Simulation summary

At the r2SCAN level, tetragonal Ca2Co4Ge3P in P4mm shows a volume per atom of 15.5 Å^3/atom.
At the r2SCAN level, hexagonal CuDyPb in P63/mmc shows an electric field gradient (EFG) Vzz at copper nuclei of 3.03 ×10²¹ V/m², an EFG asymmetry parameter η at the Cu site of 0.00, a magnitude of the Cu quadrupole coupling constant of 16.1 MHz, a Cu NQR frequency ν_NQR (highest line) of 8.06 MHz, an electric field gradient (EFG) Vzz at lead nuclei of 6.71 ×10²¹ V/m² and an EFG asymmetry parameter η at the Pb site of 0.00.
According to r2SCAN+U, SrCa7Mn5Ti3O23 in P1 has a number of electrons in occupied 3d states per Mn atom of 4.8, a DOS-weighted average of E − EF over occupied Mn 3d states of -4.77 eV, a number of electrons in occupied 3d states per Ti atom of 2.0, a DOS-weighted average of E − EF over occupied Ti 3d states of -4.66 eV, a number of electrons in occupied 2p states per O atom of 5.1 and a DOS-weighted average of E − EF over occupied O 2p states of -3.60 eV.
At the r2SCAN level, monoclinic Mn2Pd4Pt3 in C2/m shows a mean Bader atomic volume of manganese of 10.3 Å³, a mean Bader atomic volume of palladium of 15.3 Å³ and a mean Bader atomic volume of platinum of 17.7 Å³.
At the r2SCAN level, monoclinic Ni8Pt2Sn in C2/m shows a site-resolved magnetic moment (Pt) of 0.29 μB.
According to r2SCAN, triclinic Ba2CCo2Ge2 in P-1 has an unscreened Drude plasma frequency ħω_p of 2.82 eV, an unscreened plasma energy (minimum over polarisation directions) of 1.61 eV, an energy of the lowest plasmon mode of 10.83 eV, a solar absorptance at zero transmittance of 54 %, a VLT (10 nm film) of 41 % and a spectral extent of optical hyperbolicity of 0.00 eV.
According to r2SCAN+rVV10, monoclinic C13H10Cl2N2O in C2/c has a theoretical energy gap of 3.55 eV.
At the r2SCAN level, hexagonal Cu3Ga2Y in P63/mmc shows an ε″ (interband, 3 eV) of 8.6 and an ε″ (interband, 5 eV) of 7.9.
At the HSE06 level, cubic AlPtTa in F-43m shows a theoretical energy gap of 1.21 eV.
At the r2SCAN+rVV10 level, hexagonal zinc telluride in P63mc shows a bulk modulus B0 of 52 GPa. In the lab, ZnTe (cubic ZnS type, F-43m) shows a bulk modulus of 51 GPa (mean cation polyhedral modulus, equals crystal's by symmetry).
According to r2SCAN+rVV10, C2H10Cl2N2 in P21/c has a band gap pressure coefficient of 62.2 meV/GPa, a theoretical volumetric deformation potential of the energy gap of -1.28 eV, a theoretical volume deformation potential of the minimum direct band gap of -2.37 eV and a K of 20.6 GPa.
According to r2SCAN, hexagonal CScSnZr in P63mc has a ⟨q_Bader⟩(Sc) of 1.60 e, a ⟨q_Bader⟩(Zr) of 1.65 e, a ⟨q_Bader⟩(Sn) of -1.03 e and a ⟨q_Bader⟩(C) of -2.23 e.